Calculated properties

[rVV10] HfZrS2Se2 in P21/m, sheet, 4 layers: cleavage energy = 0.4 J/m2
[r2SCAN] Sr2RuCo3Ge4 in C222, substitutional gold on the cobalt site (site 2 of 3), 1/9 substitution: density of states within about 0.4 eV of the Fermi level = 0.517 states/eV per atom, spin polarisation near the Fermi level = -0.67 %, net spin moment of the cell = 3.313 μB, largest spin moment on one atom = 1.223 μB
[HSE06] SrSiO3 (010) surface in Pna21, 5.6 Å slab: ionization energy = 6.2 eV
[PBEsol] Ti4MoSi3 in Cmmm, neutral Ti vacancy, 32-atom cell, from the pure elements: formation energy = 1.7 eV
[HSE06] Ta4MoRuC2N4 in Cm (remark: doubtful: it includes the strain energy of another functional's geometry): formation energy = -0.5 eV/atom
[r2SCAN] Ni3In2Bi in P-6m2, neutral nickel-on-bismuth antisite, 36-atom supercell: mean outward shift of the defect site's first shell of neighbours = -0.036 Å, largest shift of a host atom = 0.314 Å
[HISS] MoNi2Si2 (100) surface in P4/mbm, 6.7 Å slab: work function = 5.3 eV
[r2SCAN] Sr3Zn11 in Immm, substitutional tantalum on the strontium site (17-fold site), dopant: Ta, 16.7%: density of states within about 0.4 eV of the Fermi level = 0.365 states/eV per atom
[PET-OMat-S (machine-learned potential)] MoNi2Si3 in Pmc21, substitutional iron on the molybdenum site, 1/4 substitution: substitution energy = 0.5 eV
[PBEsol+SOC] MgMnAu2 in Fm-3m: theoretical band gap = 0.0 eV
[PBEsol+DMFT] CaCrNiAs2 in I-4m2, substitutional tungsten on the chromium site, 1/5 substitution: largest lasting moment of a d shell in the paramagnet = 2.519 μB, largest instantaneous moment of a d shell = 3.089 μB
[optB88-vdW] In8As7Sb in R3, neutral missing indium atom (site 4 of 4), 32-site supercell, all Δμ = 0 relative to the elemental phases (remark: doubtful: it includes the strain energy of another functional's geometry): formation energy = 1.5 eV